Computed values

orthorhombic ScFe$_{2}$Si$_{2}$ [#57]; r²SCAN; shear modulus 114 GPa; Young's modulus 272 GPa
hexagonal LiNb$_{2}$B$_{6}$(10$\bar{1}$1) surface [#191]; r²SCAN+rVV10; work function 4.40 eV
hexagonal GdV$_{6}$Sn$_{6}$(0001) surface [#191]; r²SCAN; work function 4.75 eV
Nb2VB6 [P6/mmm]; r²SCAN+rVV10; formation energy -0.77 eV/atom
cubic Au [#223]; Meep, on r²SCAN; wire grid's extinction ratio at 365 nm 21.2 dB; wire grid's transmittance at 365 nm 64 %
monoclinic V(PO$_{4}$)F [#15]; r²SCAN+rVV10; mean linear thermal expansion at 300 K in the full quasi-harmonic approximation by r2SCAN 5.9 10⁻⁶/K; share of the positive part of the expansion at 300 K that modes with a negative Grüneisen parameter cancel, by r2SCAN 4 %
tetragonal CuGaGeS$_{4}$ [#82]; HSE06 with spin-orbit coupling where it matters, at 300 K; density-of-states mass of the electrons in HSE06 0.40 mₑ
tetragonal Al$_{4}$SnSb$_{2}$Te [#121]; strained cells' stresses (r²SCAN+rVV10); longitudinal modulus, as AMSET was given it 91 GPa
monoclinic NaCa$_{2}$OsO$_{6}$ [#14]; r²SCANh; calculated band gap 0.90 eV
rhombohedral LuBi$_{3}$O$_{6}$ [#148], carriers: holes; HSE06 with spin-orbit coupling where it matters, at 300 K; density-of-states mass of the holes in HSE06 7.12 mₑ
tetragonal BeCdGe$_{2}$As$_{4}$ [#82]; r²SCAN; formation energy -0.16 eV/atom
In2ZrSe3 [P21/m]; HSE06; calculated band gap 0.60 eV
hexagonal LuMn$_{6}$Sn$_{4}$Ge$_{2}$ [#191]; r²SCAN; net magnetic moment 0.00 μB/atom
LuAlSi [Cmcm]; Ziman's formula (on r²SCAN's electron-phonon coupling, with PBEsol's spin-orbit correction); rise of the phonon-limited resistivity with temperature at 300 K in r2SCAN, with any correction for spin-orbit coupling 0.387 % per K
cubic Ce$_{3}$Pt$_{3}$Sb$_{4}$ [#220]; derived from AMSET without the carriers' screening of phonons (r²SCAN's bands fitted to HSE06's, with spin-orbit coupling), and from the phonons' Boltzmann equation (r²SCAN+rVV10); peak figure of merit with electrons at 600 K for the lattice scaled from 300 K 0.323
tetragonal La$_{4}$Ir [#141]; optB86b-vdW; volume 33.4 Å³/atom
Sr3Ni7N4 [Immm]; r²SCAN; largest atomic moment 0.53 μB; magnetisation 0.00 T; size of the spin polarisation at Fermi level 0.00 %; lead of parallel spins over the best other order -9 meV per magnetic atom
Pr5Os2Ag [I4/mcm]; PBEsol; formation energy -0.06 eV/atom
monoclinic Cd$_{3}$PI$_{3}$ [#6]; r²SCAN; density 4.84 g/cm³; energy above competing phases -6 meV/atom; cohesive energy 2.03 eV/atom
tetragonal ordered Mg$_{0.25}$Cd$_{0.75}$Se [#121]; HSE06; calculated band gap 1.99 eV
Ag2HgGeO4 [Fmm2, no. 42]; r²SCAN; net magnetic moment 0.00 μB/atom
orthorhombic Ba$_{3}$Au$_{2}$Sn$_{3}$(130) surface [#63]; r²SCAN; work function 3.12 eV
Cu2MgSiSe4 [Pmn21]; r²SCAN; largest longitudinal piezoelectric stress coefficient 0.23 C/m²; largest longitudinal piezoelectric strain coefficient 3.0 pC/N; largest longitudinal piezoelectric voltage coefficient 35.7 mV m/N; largest piezoelectric shear coefficient 4.1 pC/N; hydrostatic piezoelectric coefficient 0.2 pC/N; largest coupling of a longitudinal thickness vibration 0.5 %
rhombohedral Ag$_{3}$SnTe$_{3}$(0001) surface [#148]; r²SCAN; surface energy 0.25 J/m2
tetragonal YPt$_{2}$B$_{2}$C(110) surface [#139]; r²SCAN; surface energy 1.56 J/m2
In2HfS3 [P21/m], (201) surface; r²SCAN+rVV10; surface energy 0.34 J/m2
hexagonal PrNiP [#194]; r²SCAN; phonon-limited resistivity at 300 K 52.9 μΩ cm
Sc5SbS4 [Immm]; r²SCAN, from the Fermi surface; mean plasma frequency 4.64 eV
orthorhombic Nd$_{2}$Rh$_{3}$Pb$_{5}$ [#36]; r²SCAN; volume 23.4 Å³/atom
RbSnTe3 [P-1]; r²SCAN+rVV10; volume 40.0 Å³/atom
cubic Zn$_{3}$BeSe$_{4}$ [#215]; r²SCAN; Fröhlich coupling α of the electrons 0.415; binding of the electrons' large polaron 14.7 meV; mass of the electrons' large polaron 0.174 mₑ; Fröhlich coupling α of the holes 0.91; binding of the holes' large polaron 32.6 meV; mass of the holes' large polaron 0.950 mₑ
4H-Ag(0001) surface [#194]; r²SCAN; surface energy 0.91 J/m2; vs experiment: Ag (Fm-3m): mean surface energy 1.14 J/m² (crystal-vapour)